Calculated properties

- elementary step Si$_3$H$_8$* → SiH$_3$SiHSiH$_3$* + H* on NbSi$_2$(10$\bar{1}$2) (Si termination) with CH$_3$ pre-adsorbed at 7.8 per nm², surface cell area 1.53 nm²: r2SCAN+rVV10//rev-vdW-DF2 (remark: the same calculation in rev-vdW-DF2 missed its lab check on clean surfaces' barriers; the barrier may be too high, as the path starts above the reactants' lowest state; the surface itself rearranges; the layer rearranges into a higher form than its reference, and a lower one may exist; may include a further rebuilding of the surface) TS energy vs. gas-phase reactant 1.11 eV
- (01$\bar{1}$2) surface of α-AlF$_3$ at its hexacoordinate site, reaction Al* + 3 F* + 2 CH4(g) → Al vacancy + AlF(CH3)2(g) + 2 HF(g) at a top Al atom (originally bonded to 6 F), 1.92 nm² surface cell: r2SCAN+rVV10 (remark: this method missed its lab check on which materials etch) energy change of the overall reaction per etched atom 9.56 eV
- layered hexagonal (held flat) GaN with Li on 12.5% of the cation sites and Ti on 25% of the cation sites, stress-free, one quasi-random Ga30Ti12Li6N48 cell: DFT-r2SCAN (remark: not checked against measurements) relative energy with respect to the wurtzite phase 181.6 meV per formula unit
- a-InGaZnO (In:Ga:Zn = 2:1:3), O atom (bonded to 2 In and 2 Zn at 1.97 to 2.19 Å), defect-free, melt-quenched sample 7: r2SCAN with semicore states (remark: such values missed their lab check; a learned potential made the glass) ¹⁷O quadrupolar coupling constant C_Q -2.63 MHz
- amorphous SiO$_2$ with 4.1 OH/nm², band of the antisymmetric N-C stretch of CH3 bonded to N (the higher in wavenumber of 2 such; one mode per cell) at the reacting site after the step O-H* + SiMe2(NMe2)2 → O-SiMe(NMe2)2* + CH4, cell area 1.5 nm²: r2SCAN+rVV10 (remark: not checked against measurements; one small patch, and a learned potential made the glass; the product may have lower forms) infrared band strength per cell for out-of-plane polarisation 39 km/mol
- Si$_3$N$_4$/Si(111) interface, N atom (bonded to 1 H at 1.01 Å and 2 Si at 1.68 to 1.72 Å; 3.2 Å from the defect's centre; 5.0 Å into the amorphous Si3N4 from the other interface) at an N vacancy (charge +1; 4.2 Å into the amorphous Si3N4 from the interface) in a stack: r2SCAN ΔSCF on HSE06 geometries (remark: atoms' shifts narrowly missed their lab check; one small model of the interface; atoms move off their sites) N 1s BE shift vs. the same atom without the defect -1.55 eV
- a-InGaZnO (In:Ga:Zn = 1:4:1), Ga atom (bonded to 5 O; 3.73 Å from the defect) at an O vacancy holding one H (charge -1; as H on metal; the missing O was bonded to 1 In, 1 Ga and 1 Zn; nearest metals Ga at 1.7 Å, In at 2.0 Å, Zn at 2.2 Å, Ga at 3.2 Å and Ga at 3.7 Å): LAK on r2SCAN geometries (remark: such values missed their lab check; a learned potential made the glass; metals trap two of the electrons, and in HSE06 such forms are almost never as stable as charge +1) C_Q(⁷¹Ga) 21.9 MHz
- the reaction HCOOH* → CHOH* + O* on Ru(0001) precovered with 1.9 (MeCp) per nm², 1.59 nm² cell: harmonic transition-state theory on optB88-vdW//rev-vdW-DF2 (remark: the same calculation in rev-vdW-DF2 missed its lab check on clean surfaces' barriers) log₁₀ of the forward rate constant k$_f$ (s⁻¹) at 200 °C 4.4, log₁₀ of the forward rate constant k$_f$ (s⁻¹) at 300 °C 5.7, log₁₀ of the forward rate constant k$_f$ (s⁻¹) at 400 °C 6.7
- attack of two HF molecules in water that cleaves the Si–O bond of Si(OH)F$_2$-OSi(OH)$_3$ (a molecular model of SiO$_2$), extra explicit H2O: 3, etchant: 1 mol/L, preassociated, mechanism: associative: ωB97M-V/C-PCM//B3LYP-D4 (remark: this method missed its lab check; the change with temperature is unreliable) log10 k (Eyring, per bond, k in s⁻¹, 80 °C, 1 M preassociated etchant) 5.0
- a-InGaZnO (In:Ga:Zn = 5:1:6), O atom (bonded to 3 In and 1 Zn at 2.19 to 2.27 Å), defect-free, melt-quenched sample 7: LAK on r2SCAN geometries (remark: such values missed their lab check; a learned potential made the glass) ¹⁷O quadrupolar coupling constant C_Q 2.79 MHz
- I adsorbed on clean Au(100), coverage 0.7 nm⁻², 1.34 nm² surface cell: r2SCAN+rVV10 (remark: from a provisional projection) ICOHP(I-Au), mean for added I bonded to 2 Au -1.56 eV, mean BO(I–Au) by ICOBI, added I bonded to 2 Au 0.29
- cubic Y2O3 (Ia-3), Cu on Y's site, charge +1, spin 1/2, on the Y site with 6 O at a mean 2.28 Å, about C1 symmetry, nucleus: O with 1 Cu at 1.91 Å and 3 Y at 2.35 to 2.74 Å, 3.05 Å from the atom with the most spin: r2SCAN on HSE06 geometries ¹⁷O nuclear quadrupole coupling e²Qq/h -7.43 MHz, net spin within the atom's Voronoi cell 0.046 electrons